Calculated properties

ordered Ba0.5Ca0.5Mo2O4 [Amm2], +3.6% uniaxial strain parallel to [001]
functional: PET-OMat-S (machine-learned potential)
remark: doubtful: it relaxed to a cell whose proportions differ from the given one's by over 8%
cell volume per atom: 14 A^3/atom

ordered Sc0.25Ga0.5Al0.25N [Amm2]
functional: MACE-MPA-0 (machine-learned potential)
VRH shear modulus G: 73.19 GPa
Hill-averaged Young's modulus: 188.7 GPa
polycrystalline Poisson's ratio ν (Hill average): 0.289
aggregate compressional wave velocity V_P: 7.333 km/s
polycrystalline transverse sound velocity: 3.996 km/s
elastic-constant Debye temperature T_D: 577.9 K